Computed values

According to LDA+U, trigonal ordered Zn0.5Cd0.5Se (No. 156) has a directional harmonic mean hole mass ⟨1/m_h*⟩⁻¹ of 0.250 m₀.